Zn3S2Se [P63mc], Te substituting for S (site 1 of 2), 1 in 16
functional: HSE
remark: doubtful: it includes the strain energy of another functional's geometry
energy of substitution: 1.02 eV

IrO$_{5}$W [Amm2], neutral vacancy on the O sublattice (VO) (next to 1 Ir and 1 W), 28-atom supercell
functional: HSEsol
average DOS within approximately ±0.4 eV of the Fermi level: 0.194 states/eV per atom

AsP$_{2}$SbY$_{4}$ [Cmmm]
functional: MS-B86bl
average DOS within approximately ±0.4 eV of the Fermi level: 0.113 states/eV per atom

Mg5BeS3Te3 [Cm]
functional: WC
average volume per atom: 25.4 A^3/atom